## indium zinc oxide (amorphous, 1 In per 2 Zn), O atom (bonded to 2 In and 1 Zn; 3.94 Å from the defect) at an O vacancy (charge +2; the missing O was bonded to 2 In and 2 Zn; nearest metals Zn at 2.2 Å, In at 2.5 Å, In at 2.6 Å, Zn at 2.7 Å and Zn at 3.1 Å)
HSE06 on r2SCAN geometries results
remark: such values missed their lab check; a learned potential made the glass
¹⁷O quadrupole coupling constant (C_Q): 3.57 MHz

## rhombohedral Bi2Te3 (space group R-3m, no. 166), Fe_i, chemical potentials referenced to the elemental phases
r2SCAN+rVV10 with HSE06 band edges results
remark: a lower state may be missing; not checked against measurements
defect formation energy E^f for a mid-gap Fermi level: 1.13 eV
equilibrium charge state for a mid-gap Fermi level: 2 e

## α-cristobalite SiO2(101) with 4.9 single silanols per nm², etch step (*NH)SiF(CH3)2 + HF(g) + NH3(g) → *NH2 + NH3(g) + SiF2(CH3)2(g) (HF breaking the last Si-N back bond, with NH3 as the proton's relay), 1.63 nm² cell
rev-vdW-DF2//r2SCAN+rVV10 results
remark: not checked against measurements; a proton is already shared or passed in the adsorbed state
ΔE_ads of the co-adsorbed reactant pair (negative if favorable): -1.65 eV

## gaseous Al(NEtMe2), name: (ethyldimethylamine)aluminium
binary-encounter-Bethe (BEB) theory on G0W0 levels//ωB97X-D3(BJ) results
remark: not checked against measurements
energy of the electron-impact ionisation cross-section maximum: 60 eV

## amorphous oxide with a metal composition of In:Ga:Zn = 1:3:6, Zn atom (bonded to 4 O at 1.96 to 2.04 Å), defect-free quenched configuration #7
DFT-r2SCAN results
remark: such values missed their lab check; a learned potential made the glass
zinc-67 quadrupolar coupling C_Q: -15.7 MHz
EFG tensor asymmetry: 0.83

## atomic H adsorbed on Si-terminated tetragonal MoSi2(112) precovered with 2.4 (CH3)3CN per nm², 1.65 nm² cell
optB88-vdW//rev-vdW-DF2 results
remark: the same calculation in rev-vdW-DF2 missed its lab check on clean surfaces; the clean surface's cell may differ in width
coverage-induced change in adsorption energy from the clean surface (positive if weaker): -0.09 eV

## Ga1 In1 O4 Zn1 (space group R3m, no. 160), Sb_Ga, ordered host, 1×10²⁰ defects per cm³ in charge state +2, excluding free-carrier scattering
PBEsol (partly with r2SCAN force constants) + T-matrix and Boltzmann transport results
remark: the same calculation in r2SCAN missed its lab check on dopants that give free carriers; the defect's scattering is probably a little low; the real, disordered material conducts heat much less well
mean defect-induced phonon scattering rate at 1.5 THz: 1.5 ns⁻¹

## aqueous equilibrium [MoO(OH)3(H2O)] + NO3⁻ + H⁺ ⇌ [MoO(NO3)(OH)2(H2O)2], ligand, in any protonation state: nitrate
ωB97M-V/C-PCM//B3LYP-D4 with no outer waters and a literature proton hydration energy results
remark: not checked against measurements, and ωB97M-V/SMD's mean absolute error on binding constants is 9.3 log units
log K at 25 °C: -1.3

## amorphous oxide with a metal composition of In:Ga:Zn = 3:2:1, In atom (bonded to 5 O; to 6 O without the defect; 2.77 Å from the defect) at an O vacancy holding two H (charge 0; as two H on metals; the missing O was bonded to 2 In, 1 Ga and 1 Zn; nearest metals Zn at 1.7 Å, Ga at 2.0 Å, In at 2.8 Å, In at 2.8 Å and In at 3.2 Å)
DFT-r2SCAN results
remark: not checked against measurements; a learned potential made the glass; includes a lasting rearrangement of the glass; with the core hole its sign may differ
In 1s binding energy shift in the initial-state approximation, relative to the In mean in the pristine film: 0.93 eV
defect-induced initial-state shift in the In 1s binding energy of the same atom: 0.62 eV

## gas-phase dissociation Zr(vinyl)(NMe2)3 → Zr(vinyl)(NMe2)2 + NMe2
B2GP-PLYP-D3(BJ)//ωB97X-D3(BJ) results
remark: not checked against measurements
BDE(0 K): 3.90 eV

## ordered Ga0.25Al0.75P (space group P-43m, no. 215), Cl_i, ordered alloy
DFT-r2SCAN results
shortest Cl–P bond length, q = +1: 2.11 Å
shortest Cl–Al bond length, q = -1: 2.30 Å

## corundum (Al2O3), V_O-C_Al complex, μ_tot(q = +1) = 0 μB, μ_tot(q = 0) = 1 μB, q = 0 in a metastable atomic configuration
DD-r2SCAN results
remark: one charge is never the lowest (negative U); such values missed their lab check
E_rel (q = +1, from the q = 0 geometry): 1.78 eV
mean number of phonons emitted (Huang–Rhys factor) on relaxing in charge state +1 from the charge 0 geometry: 21
effective phonon frequency ħΩ for charge state +1 in the +1/0 configuration coordinate diagram: 79 meV
E_rel (q = 0, from the q = +1 geometry): 1.69 eV
mean number of phonons emitted (Huang–Rhys factor) on relaxing in charge state 0 from the charge +1 geometry: 23
effective phonon frequency ħΩ for charge state 0 in the +1/0 configuration coordinate diagram: 67 meV

## Co diffusion along the (10-12)[1-210] symmetric tilt grain boundary in hcp Ru
DFT-r2SCAN results
remark: this method missed its lab check; may depend on the cell's width
activation energy difference relative to bulk diffusion, along the easiest direction: -0.97 eV
difference between grain-boundary and bulk activation energies plus segregation energy (lowest-barrier direction): -1.52 eV

## inward hopping of P at the Nb (110) facet, 1.6 P nm⁻², incorporation from the most stable surface site into the most stable subsurface site (2.15–4.3 Å deep)
rev-vdW-DF2 + harmonic transition-state theory results
remark: not checked against measurements
decadic logarithm of the 200 °C rate coefficient in s⁻¹: -25.7
decadic logarithm of the 300 °C rate coefficient in s⁻¹: -19.1
decadic logarithm of the 400 °C rate coefficient in s⁻¹: -14.4

## pristine Ta(110), ordered monolayer of the alkyne C6H10 (R-C≡CH → RCC* + ½ H2, R = butyl), surface density 5.21 molecules per nm², 2 in each cell
rev-vdW-DF2 results
remark: this kind of calculation missed its lab check
height of the monolayer's topmost atom above that of the uncoated surface, excluding hydrogen atoms: 6.4 Å

## the second intermediate in the aqueous cleavage of the Si-Si bond of Si(SiH3)(OH)2-SiH3 (a cluster model of silicon) by OH⁻, no further explicit waters, etchant at 1 mol/L, associative path; at this point: with the bond broken and a new group on the center
ωB97M-V/SMD//B3LYP-D4 results
intrinsic atomic orbital (IAO) charge on the Si center: 1.56 e
IAO charge on the leaving Si: -0.27 e